Computed values

ZnMg2La (space group Cmcm, orthorhombic)
functional: r2SCAN meta-GGA
unscreened Drude plasma frequency ħω_p: 3.43 eV
minimum unscreened plasma energy over polarizations: 2.87 eV
lowest plasmon energy: 11.19 eV
plasmonic figure of merit −ε′/ε″ at 633 nm: 0.53
solar absorptance at zero transmittance: 32 %
VLT (10 nm film): 21 %

Na2CoCO7S (space group P2_1, monoclinic)
functional: r2SCAN+U
cobalt 3d occupation number per atom: 7.2
Co 3d-band center vs. VBM (occupied states): -2.82 eV
carbon 2p occupation number per atom: 1.4
C 2p-band center vs. VBM (occupied states): -6.07 eV
sulfur 3p occupation number per atom: 1.2
S 3p-band center vs. VBM (occupied states): -7.71 eV

Al6Ga2Cu (space group Immm, orthorhombic)
functional: r2SCAN meta-GGA
mean imaginary dielectric constant ε₂ due to interband transitions at wavelengths of 800 to 2500 nm: 20

SrAs2 (space group Pnma)
functional: r2SCAN+rVV10
mean atomic volume: 26 Å³ per atom

In8PdCa2 (space group P4/mmm, tetragonal)
functional: r2SCAN meta-GGA
bulk modulus B: 51 GPa

SnGaRh2 (space group P4/mmm, tetragonal)
functional: r2SCAN meta-GGA
volume-specific absorption cross-section σ_abs/V of a small sphere in H₂O (400–700 nm): 16 μm²/μm³
volume-specific absorption cross-section σ_abs/V of a small sphere in H₂O (700–1350 nm): 6.1 μm²/μm³

Ba2AsSe5 (space group Cm, monoclinic)
functional: r2SCAN+rVV10
formation enthalpy: -1.2 eV/atom

RuCoY2O6 (space group P2_1/c, monoclinic)
functional: r2SCAN+U shifted to the HSE06 gap
calculated E_onset − E_g: 0.03 eV
direct optical absorption onset E_onset at 10 μm⁻¹: 3.08 eV
direct absorption coefficient at 589 nm: 3.8 per μm
ideal PCE at 0.5 μm absorber thickness (direct transitions only): 21.4 %

C22H16N2O12 (space group P-1, triclinic)
functional: r2SCAN+rVV10
H–N nearest-neighbor distance: 1.03 angstrom
H–O nearest-neighbor distance: 1.06 angstrom
C–H nearest-neighbor distance: 1.08 angstrom
C–O nearest-neighbor distance: 1.22 angstrom
nearest-neighbour C–C distance: 1.38 angstrom

AlCoFe2C (space group P4/mmm, tetragonal)
functional: r2SCAN meta-GGA
unscreened Drude plasma frequency ħω_p: 2.55 eV
lowest plasmon energy: 16.90 eV
solar absorptance at zero transmittance: 52 %
VLT (10 nm film): 35 %
mean imaginary dielectric constant ε₂ due to interband transitions at wavelengths of 800 to 2500 nm: 26

AgMg2La8 (space group C2/m, monoclinic)
functional: r2SCAN meta-GGA
average QTAIM atomic volume of La: 33.9 Å³
average QTAIM atomic volume of Mg: 30.4 Å³
average QTAIM atomic volume of Ag: 37.5 Å³

Y2RuPtC (space group P4/mmm)
functional: r2SCAN meta-GGA
hyperbolic bandwidth: 0.00 eV
mean imaginary dielectric constant ε₂ due to interband transitions at wavelengths of 800 to 2500 nm: 28

Ta3ScCa3N8 (space group R-3m, rhombohedral)
functional: r2SCAN meta-GGA
Pugh's ratio B/G: 1.37
longitudinal elastic wave velocity (v_l): 7.03 km s⁻¹
speed of sound (transverse waves): 4.28 km s⁻¹
mean sound velocity v_m: 4.72 km s⁻¹
Debye temperature θ_D: 601 K
theoretical minimum κ_L: 1.6 W/(m K)

CuAcSbH (space group P3m1, trigonal)
functional: r2SCAN meta-GGA
distance to the convex hull: 0.0 meV per atom
E_coh: 3.94 eV/atom
crystal density: 8.35 g/cc
formation energy per atom including spin-orbit coupling: -0.867 eV/atom

Bi4Rh3La3 (space group I-43d, cubic)
functional: r2SCAN+rVV10
imaginary part of the dielectric constant due to interband transitions at 0.5 eV: 88
imaginary part of the dielectric constant due to interband transitions at 0.75 eV: 55
imaginary part of the dielectric constant due to interband transitions at 1 eV: 21
imaginary part of the dielectric constant due to interband transitions at 1.25 eV: 23
imaginary part of the dielectric constant due to interband transitions at 1.5 eV: 19
imaginary part of the dielectric constant due to interband transitions at 2 eV: 10

ZnTbCsSe3 (space group Cmcm, orthorhombic)
functional: r2SCAN+rVV10
E(VB) − E(VB−1): 0.05 eV